First-principles data

Zr2CoSi2 (space group Immm); DFT-PBEsol (remark: without LO-TO splitting); top optical phonon: 419 cm-1
BaCu2HfTe4 (space group I222); DFT-r2SCAN; calculated band gap: 1.35 eV